| Crystal | Symmetry | Method | Theoretical energy gap [eV] |
|---|---|---|---|
| NaLiSe | Pnma | HSE | 3.49 |